Computed values

DFT (r2SCAN) run on tetragonal MnGa2O4 in I-4, Sn_Ga defect (site 2 of 2), 1 out of 10 finished: substitution energy = 2.69 eV
PET-OMat-S (machine-learned potential) run on tetragonal TiMoCo6 in P4/mmm, Al_Co defect (next to 8 Co, 2 Mo and 2 Ti), 1 out of 24 finished: substitution energy = -0.47 eV
SOGGA run on chalcopyrite AgAlTe2, In_Ag defect, 1 out of 8 finished: substitution energy = 1.38 eV
DFT (r2SCAN) run on Y2Fe3Si in P63/mmc, Ti substituting for Y, 1 in 12 (remark: doubtful) finished: substitution energy = -0.18 eV